Task: estimate the r²SCAN+rVV10 result for Ag3Bi2GeTe6 in C2/m.
Answer: plasma frequency 3.09 eV, rms Fermi velocity 6.22 ×10⁵ m/s, resistivity times mean free path 33.5 ×10⁻¹⁶ Ω m², lowest plasma frequency 2.83 eV, highest plasma frequency 3.47 eV and resistivity times mean free path along best axis 27.9 ×10⁻¹⁶ Ω m²

Q: What does r2SCAN give for NiCo3Y2As4 in P-4m2, no. 115?
A: The mean Bader charge (Y) is 1.74 e, the mean Bader charge (Co) is -0.18 e, the mean Bader charge (Ni) is -0.16 e and the mean Bader charge (As) is -0.70 e.

Task: estimate the r2SCAN result for Ni9CoZr2 in P4/mmm, no. 123.
Answer: net moment 0.36 μB per atom

Task: estimate the r2SCAN result for YErO2Se in P3m1, no. 156.
Answer: energy of formation -3.45 eV per atom

Task: estimate the r²SCAN shifted to the HSE06 gap result for FeGdNaH6 in F-43m, no. 216.
Answer: onset of direct absorption at 10 per μm 4.48 eV, direct absorption at 589 nm 0.00 per μm and efficiency of an ideal solar cell 0.5 μm thick by direct absorption 0.1 %

Task: estimate the HSE06 result for Cr2Ca2O5 in Ima2, no. 46.
Answer: calculated band gap 2.46 eV

Task: estimate the r2SCAN result for Al9Ir3Ba2 in Cmcm, no. 63.
Answer: interband ε2 (0.5 eV) 30, interband ε2 (0.75 eV) 19, interband ε2 (1 eV) 16, interband ε2 (1.25 eV) 18, interband ε2 (1.5 eV) 18 and interband ε2 (2 eV) 18

Q: What does r2SCAN give for Ti3GaC in P2/m?
A: The interband ε2 (0.5 eV) is 41, the interband ε2 (0.75 eV) is 24, the interband ε2 (1 eV) is 22, the interband ε2 (1.25 eV) is 21, the interband ε2 (1.5 eV) is 21 and the interband ε2 (2 eV) is 22.

Task: estimate the r2SCAN result for Pd3CuZn4 in P4/mmm.
Answer: interband ε2 (0.5 eV) 65, interband ε2 (0.75 eV) 51, interband ε2 (1 eV) 26, interband ε2 (1.25 eV) 18, interband ε2 (1.5 eV) 12 and interband ε2 (2 eV) 7.3

Task: estimate the r2SCAN result for SrMgGe2 in Pnma.
Answer: permittivity at 633 nm (ε1) 8.0 and permittivity at 633 nm (ε2) 13

Task: estimate the r2SCAN result for GaAsO3 in Pcca, no. 54.
Answer: nearest neighbours (Ga–O) 1.80 Å and nearest neighbours (As–O) 1.83 Å

Task: estimate the r2SCAN result for BiSc4Sb2 in I-42d, no. 122.
Answer: magnetisation 0.20 T and spin polarisation at Fermi level 64 %